Simulation summary

Calculations on the reaction [C6H6N]* + HfCp(OMe)3 → OMe* + [C6H6N]Hf(C5H5)(OMe)2 (HfCp(OMe)3 = (cyclopentadienyl)trimethoxohafnium) at a full inhibitor layer of aniline (bound by aniline + OH* → C6H6N* + H2O; 4.2 per nm²), less one molecule per cell, on amorphous HfO2 with 6.7 OH per nm² (1.19 nm² cell) with HSE06-D3(BJ)//r²SCAN+rVV10 (remark: not checked against measurements; from a constrained structure, not a true saddle; one patch of a glass that a learned potential made; the products lie above the transition state) yield a transition-state energy (relative to the separated reactants) of 0.05 eV.

With optB88-vdW//r²SCAN+rVV10, we obtain for the reaction [C7H8N]* + MoCl5 → Cl* + [C7H8N]MoCl4* at a full inhibitor layer of p-toluidine (bound by toluidine → C7H8N* + ½ H2; 5.6 per nm²), less one molecule per cell, on TiN (100), bare (in-plane cell area 1.78 nm²) (remark: not checked against measurements) a reaction energy (from the separated reactants to the separated products) of 0.90 eV.

Calculations on the reaction Hf(OtBu)4 → C16H35HfO4* + H* (by C-H scission; Hf(OtBu)4 = tetrakis(tert-butoxo)hafnium) at a full inhibitor layer of butanethiol (bound by BuSH → C4H9S* + ½ H2; 6.1 per nm²) on clean (110) surface of tungsten (1.48 nm² surface unit cell, gas-phase pressure of 10 Pa) with transition-state theory on r²SCAN+rVV10 (remark: not checked against measurements; from a constrained structure, not a true saddle; the final products' energy is unknown; with estimated vibrations) yield a log10 of the net rate per site in s⁻¹, ignoring competing reactions (150 °C) of -73.6, a log10 of the net rate per site in s⁻¹, ignoring competing reactions (250 °C) of -61.0 and a log10 of the net rate per site in s⁻¹, ignoring competing reactions (350 °C) of -52.3.

Calculations on the reaction O-H* + Ta(NtBu)(NMe2)3 → O-Ta(NtBu)(NMe2)2* + HNMe2 (Ta(NtBu)(NMe2)3 = (tert-butylimido)tris(dimethylamido)tantalum) at a full inhibitor layer of (dimethylamino)trimethylsilane (bound by SiMe3(NMe2) + H* → SiC3H9* + C2H7N; 2.8 per nm²) on amorphous SiO2 with 4.1 OH/nm² (1.45 nm² surface unit cell, gas-phase pressure of 10 Pa) with transition-state theory on rev-vdW-DF2//r²SCAN+rVV10 (remark: not checked against measurements; from a constrained structure, not a true saddle; one patch of a glass that a learned potential made; the slab has a lower form; with estimated vibrations) yield a Arrhenius activation energy of the reaction from the adsorbed state (250 °C) of 2.23 eV, a log10 of the rate constant of the reaction from the adsorbed state in s⁻¹ (250 °C) of -9.7, a log10 of the reverse rate constant in s⁻¹ (250 °C) of 6.7 and a log10 of the reaction probability per collision (250 °C) of -24.9.

With transition-state theory on optB88-vdW//r²SCAN+rVV10, we obtain for the reaction HfCl4 → HfCl3* + Cl* at a full inhibitor layer of phenylphosphonic acid (bound by PhPO3H2 → PC6H6O3* + ½ H2; 4.7 per nm²) on clean (111) surface of copper (1.48 nm² surface unit cell, gas-phase pressure of 10 Pa) (remark: not checked against measurements; from a constrained structure, not a true saddle; the inhibitors move aside, over an unknown barrier; the top may be a constrained point on the way into the layer; with estimated vibrations) a log10 of the rate constant of the reaction from the adsorbed state in s⁻¹ (250 °C) of -21.3.

Calculations on the reaction Hf(MeCp)2Me2 → C14H19Hf* + H* (by C-H scission; Hf(MeCp)2Me2 = dimethylbis(methylcyclopentadienyl)hafnium) at a full inhibitor layer of aniline (bound by aniline → C6H6N* + ½ H2; 1.9 per nm²), less one molecule per cell, on bare Ru(0001) (1.57 nm² cell, gas at 10 Pa) with transition-state theory on r²SCAN+rVV10 (remark: not checked against measurements; with estimated vibrations) yield a log10 of the prefactor of the reaction from the adsorbed state in s⁻¹ (250 °C) of 12.6, a log10 of the rate constant of the reaction from the adsorbed state in s⁻¹ (250 °C) of 8.9, a log10 of the reverse rate constant in s⁻¹ (250 °C) of 11.0 and a log10 of the reaction probability per collision (250 °C) of 0.0.